DFT results

compound, symmetry, case, method, electronic density of states near the Fermi level (within about 0.2 eV) [states/eV per atom]
Ca3Ir2Zn3, Cmcm, "(001) surface plane, 7.4 Å film", DFT-LDA, 0.183